Computed values

1. Hf monomer at an A step (square microfacet) on Rh(111): transition-state theory on r²SCAN+rVV10 with PBEsol's prefactor (remark: this method missed its lab check on barriers; the slab's magnetism may be an artefact) interlayer mass-transport rate per path, hopping mechanism, downward, at 25 °C 5.1e-05 s⁻¹, interlayer mass-transport rate per path, hopping mechanism, downward, at 100 °C 0.11 s⁻¹, interlayer mass-transport rate per path, hopping mechanism, downward, at 250 °C 650 s⁻¹, interlayer mass-transport rate per path, hopping mechanism, downward, at 400 °C 82000 s⁻¹